Computed values

Crystal, Case, Theory, Remark, Result
OH-terminated amorphous HfO2 (6.7 OH nm⁻²), "H2O adsorbed on a full inhibitor layer of isopropanol (bound by iPrOH + OH* → C3H7O* + H2O; 5.0 per nm²), surface cell area 1.19 nm², p = 10 Pa", transition-state theory on HSE06-D3(BJ)//r²SCAN+rVV10, r2SCAN+rVV10 missed its lab check on layers' densities and losses; one patch of a glass that a learned potential made, "log10 of the equilibrium fractional coverage by the intact molecule, ignoring reactions (250 °C) -6.1"
OH-terminated amorphous SiO2 (4.1 OH nm⁻²), "reaction O-[C3H9Si]* + Mn(iPr-amd)2 → O-Mn(iPr-amd)* + [C3H9Si]iPr-amd (Mn(iPr-amd)2 = bis(N,N'-diisopropylacetamidinato)manganese) at a full inhibitor layer of (dimethylamino)trimethylsilane (bound by SiMe3(NMe2) + H* → SiC3H9* + C2H7N; 2.8 per nm²), less one molecule per cell,, 1.45 nm² surface unit cell", optB88-vdW//r²SCAN+rVV10, not checked against measurements; a higher saddle may lie on the way; an unconfirmed saddle; crowded by its periodic images; one patch of a glass that a learned potential made; the slab has a lower form, activation barrier (from the adsorbed state) 2.94 eV
clean TiN (100) facet, "reaction [C6H6N]* + Mo(CO)6 → [C6H6N]Mo(CO)5* + CO at a full inhibitor layer of aniline (bound by aniline → C6H6N* + ½ H2; 4.5 per nm²), 1.78 nm² surface unit cell", r²SCAN+rVV10, "not checked against measurements; from a constrained structure, not a true saddle", transition-state energy (relative to the separated reactants) 4.83 eV; activation barrier (from the adsorbed state) 5.15 eV
clean W(110) surface, "reaction Hf(NMe2)4 → Hf(NMe2)3* + NMe2* (Hf(NMe2)4 = tetrakis(dimethylamido)hafnium) at a full inhibitor layer of acetone (bound by acetone → C3H5O* + ½ H2; 4.7 per nm²), less one molecule per cell,, surface cell area 1.48 nm², p = 10 Pa", transition-state theory on optB88-vdW//r²SCAN+rVV10, "not checked against measurements; from a constrained structure, not a true saddle; with estimated vibrations", log10 of the rate constant of the reaction from the adsorbed state in s⁻¹ (250 °C) -1.6